Calculated properties

crystal, symmetry, system, method, remark, result
oxygen interstitial near the heterointerface of an amorphous HfO2 film on amorphous In2O3, -, "d = 6.9 Å from interface 1 into a-In2O3, bonding: 2 O (q = +2), 4 In (q = -2)", HSE, one site in one model; shallow levels aren't counted; its depth differs with its charge, "stable charge state at the VBM of amorphous In2O3 2 e; equilibrium defect charge in the n-type limit, E_F = E_C of amorphous In2O3 -2 e"
zircon (ZrSiO4), -, "F_O-P_Si complex, charge 0, Cs symmetry, local vibrational mode: the only one, mostly of atoms other than the defect's P and F, in a phonon gap", PBEsol at r2SCAN's lattice, "its lab check passed, but had no case like this", harmonic wavenumber 815 cm-1
W(110) slab with a p(2×1) array of O adatoms in threefold-coordinated hollows (½ monolayer), -, "surface O atom (bonded to 3 W, and to Hf of the adsorbate; 0.1 Å above the adsorbate-free surface's top heavy atom; one of 2 alike) beside the adsorbed product of the step Hf(NMe2)4 → Hf(NMe2)3* + NMe2*, surface coverage 0.88 nm⁻²", PBEsol ΔSCF on r2SCAN+rVV10 geometries, "its lab check passed, but had no case like this; the product may have lower forms", "O 1s BE (vs. E_F, one-point calibration to experiment) 531.35 eV"
gas-phase reaction MoCl5 + cyclo[OSiH2OSiH2OSiH2OSiH2] → Mo(OSiH2OSiH2OSiH2OSiH2Cl)Cl4, -, second reactant: a molecular model of a siloxane ring of four Si; surface modeled: silica, ωB97M-V//ωB97X-D3(BJ), "not checked against measurements; the new group bends back onto the metal, which a surface may not allow", enthalpy change from reactants to products at 298 K -54.6 kJ/mol
aqueous [Bi(C4H3O6)(H2O)3] complex, -, "roughly octahedral, singlet, ligand bound by 1 alcohol O and 2 carboxyl O, protonated at alcohol O; ligand, in any protonation state: L-tartrate", B3LYP-D4/C-PCM with no outer waters, -, max. harmonic vib. freq. 3832 cm-1
a-GaZnO (Ga:Zn = 1:5), -, "Zn atom (bonded to 4 O; 3.11 Å from the defect) at an O vacancy holding one H (charge -1; as H on metal; the missing O was bonded to 4 Zn; nearest metals Zn at 1.6 Å, Zn at 1.8 Å, Zn at 2.1 Å, Zn at 2.3 Å and Zn at 3.1 Å)", r²SCAN, "not checked against measurements; a learned potential made the glass; it may ionize in a larger cell; metals trap two of the electrons, and in HSE06 such forms are almost never as stable as charge +1; without the cell's charged background, about 0.2 eV higher per unit of positive charge; with the core hole its sign may differ", "Zn 1s binding energy shift without final-state effects, relative to the Zn average in the defect-free film -0.01 eV; initial-state Zn 1s core-level binding energy shift relative to the same atom in the defect-free structure -0.17 eV"
"Si(100)-(2×1), with one H on each dimer atom, after adding 5.1 HCl per nm²", -, "one impact of a neutral 25 eV Ar atom, 0° incidence (along the normal), aimed 0.1 Å from the top Si atom, passing an Cl 1.1 Å above the top at 1.65 Å and an Si at the top at 0.10 Å, slab temperature 0 K, depths from the uppermost host atom, positive into the slab", r2SCAN molecular dynamics, "one trajectory, not a mean", kinetic energy (KE) of the bombarding particle after 1.2 fs 25.01 eV; kinetic energy (KE) of the bombarding particle after 7.1 fs 24.90 eV; kinetic energy (KE) of the bombarding particle after 13 fs 23.99 eV; kinetic energy (KE) of the bombarding particle after 19 fs 20.34 eV; kinetic energy (KE) of the bombarding particle after 26.9 fs 11.18 eV; kinetic energy (KE) of the bombarding particle after 31.5 fs 4.76 eV
InGaZnO4, #10, "W_Ga center, Ga and Zn ordered in rows, charge +2, spin 1/2, about Cs symmetry, nucleus: Ga with 5 O at 1.85 to 2.14 Å, 3.4 Å from the atom with the most spin, mean of 2 alike", PBEsol on HSE06 geometries, sensitive to the k-mesh; the isotropic part lacks core polarization, isotropic hf interaction constant a of ⁶⁹Ga 67.1 MHz; Ga-69 dipolar hyperfine constant A_dip (A∥ = A_iso + 2A_dip) 0.94 MHz
[CH3][N]1[SiH2]2[N]([CH3])[C]12[CH3] adsorbed on Ni/Si-terminated NiSi(010) (axes b < a < c), -, -, rev-vdW-DF2, "this method missed its lab check; a bond is so stretched that an adsorbate may be little more than its pieces; some starts fell apart, so it may be short-lived", formation energy w.r.t. CH4(g) + NH3(g) + SiH4(g) + H2(g) 2.10 eV
amorphous In-Zn oxide (In:Zn = 1:5), -, "O atom (bonded to 2 In and 2 Zn; 2.50 Å from the defect) at an O vacancy (charge +2; the missing O was bonded to 4 Zn; nearest metals Zn at 2.0 Å, Zn at 2.1 Å, Zn at 2.3 Å, Zn at 2.5 Å and Zn at 3.3 Å)", HSE06 on r2SCAN geometries, such values missed their lab check; a learned potential made the glass; includes a lasting rearrangement of the glass, ¹⁷O C_Q 3.25 MHz
"hydroxylated hexagonal La2O3(0001), with 10.0 OH per nm²", -, "etch step *La + *OH + HCl(g) → *La-Cl + H2O(g) (HCl turning OH into H2O), periodic slab with a lateral area of 1.20 nm²", HSE06-D3(BJ)//r2SCAN+rVV10, "the surface has many forms, and lower ones may exist; the surface is metastable, as it has a lower form", "calculated energy gap E_g of the thin slab with its surface states prior to the reaction 4.35 eV; position of the slab's highest filled level prior to reaction, with the vacuum level set to zero -5.24 eV; energy of the lowest unoccupied state of the initial slab, referenced to vacuum -0.89 eV; calculated gap between the highest occupied and lowest unoccupied levels of the thin slab, surface states included, after the step and loss of any gaseous product 4.55 eV; highest occupied energy level of the slab relative to vacuum after the reaction step and removal of any gaseous product -5.50 eV; vacuum-referenced energy of the slab's lowest unoccupied state after reaction and desorption of any volatile product -0.96 eV"
gas-phase addition Mo((CH3)3CN)2Cl2 + SiH4 → Mo((CH3)3CNH)((CH3)3CN)(SiH3)Cl2, -, -, ωB97M-V//ωB97X-D3(BJ), not checked against measurements, enthalpy change from reactants to products at 298 K -17.4 kJ/mol; ΔG of reaction at 100 °C and 1 bar 39.5 kJ/mol; ΔG of reaction at 200 °C and 1 bar 54.5 kJ/mol; ΔG of reaction at 300 °C and 1 bar 69.3 kJ/mol; ΔG of reaction at 400 °C and 1 bar 83.8 kJ/mol